First-principles data

Crystal; Space group; Functional; Energy by which FM order is favored over the best competing order [meV per magnetic atom]
Fe₆Si₂P; P6̄2m; DFT (PBE); 79